La3SO3 (R-3), neutral Cu_i center, 28-atom supercell by DFT (LDA) (remark: doubtful) → net spin moment of the cell 0.000 μB, largest spin moment on one atom 0.000 μB